Simulation summary

[r²SCAN+U] Fe6Ti4O15 (space group P-1): elastic shear modulus = 66 GPa, modulus of elasticity in tension = 177 GPa
[r2SCAN] monoclinic Li2Er2B2SeO10 (space group P21/c): elastic shear modulus = 54 GPa, modulus of elasticity in tension = 136 GPa
[r2SCAN] tetragonal TaRu2 (space group I4/mmm): elastic shear modulus = 86 GPa, modulus of elasticity in tension = 232 GPa
[r2SCAN] chalcopyrite MgSnP2: elastic shear modulus = 29 GPa, modulus of elasticity in tension = 76 GPa